Calculated properties

Calculations on HfIn2Br6 [R-3, no. 148] with r²SCAN+rVV10 yield an average atomic basin volume of indium from Bader analysis of 30.8 Å³, an average atomic basin volume of hafnium from Bader analysis of 12.4 Å³ and an average atomic basin volume of bromine from Bader analysis of 34.9 Å³.

With r2SCAN meta-GGA, we obtain for GaFeMg14 [Amm2, no. 38] an average atomic basin volume of magnesium from Bader analysis of 13.9 Å³, an average atomic basin volume of iron from Bader analysis of 49.6 Å³ and an average atomic basin volume of gallium from Bader analysis of 44.0 Å³.

With r²SCAN+U, we obtain for FeF3 [P6/mmm, no. 191] an average atomic basin volume of iron from Bader analysis of 7.2 Å³ and an average atomic basin volume of fluorine from Bader analysis of 15.0 Å³.

Calculations on Zn3Au3Ag2 [Immm, no. 71] with r2SCAN meta-GGA yield an average atomic basin volume of silver from Bader analysis of 16.3 Å³, an average atomic basin volume of gold from Bader analysis of 20.0 Å³ and an average atomic basin volume of zinc from Bader analysis of 11.9 Å³.

Calculations on MnY3Ca3S8 [R-3m, no. 166] with r2SCAN meta-GGA yield an average atomic basin volume of calcium from Bader analysis of 13.2 Å³, an average atomic basin volume of yttrium from Bader analysis of 14.7 Å³, an average atomic basin volume of manganese from Bader analysis of 12.0 Å³ and an average atomic basin volume of sulfur from Bader analysis of 31.0 Å³.

With r²SCAN+U, we obtain for Ca2VO4 [P21/c] an average atomic basin volume of calcium from Bader analysis of 11.8 Å³, an average atomic basin volume of vanadium from Bader analysis of 8.3 Å³ and an average atomic basin volume of oxygen from Bader analysis of 15.1 Å³.

Calculations on Ni5Si2 [C2/c, no. 15] with r2SCAN meta-GGA yield an average atomic basin volume of nickel from Bader analysis of 11.2 Å³ and an average atomic basin volume of silicon from Bader analysis of 10.2 Å³.

Calculations on Ga3MgY [I-4m2, no. 119] with r2SCAN meta-GGA yield an average atomic basin volume of yttrium from Bader analysis of 17.8 Å³, an average atomic basin volume of magnesium from Bader analysis of 6.2 Å³ and an average atomic basin volume of gallium from Bader analysis of 24.9 Å³.

With r2SCAN meta-GGA, we obtain for Zr2Si [I4/mcm, no. 140] an average atomic basin volume of zirconium from Bader analysis of 18.2 Å³ and an average atomic basin volume of silicon from Bader analysis of 21.8 Å³.

Calculations on GaTa5 [Cmmm, no. 65] with r2SCAN meta-GGA yield an average atomic basin volume of tantalum from Bader analysis of 17.5 Å³ and an average atomic basin volume of gallium from Bader analysis of 17.2 Å³.

Calculations on Ir2Rh2Ni [Immm, no. 71] with r2SCAN meta-GGA yield an average atomic basin volume of nickel from Bader analysis of 9.7 Å³, an average atomic basin volume of rhodium from Bader analysis of 13.3 Å³ and an average atomic basin volume of iridium from Bader analysis of 15.2 Å³.

Calculations on Sn3In8Ag2 [C2/m, no. 12] with r2SCAN meta-GGA yield an average atomic basin volume of silver from Bader analysis of 23.1 Å³, an average atomic basin volume of indium from Bader analysis of 26.6 Å³ and an average atomic basin volume of tin from Bader analysis of 29.3 Å³.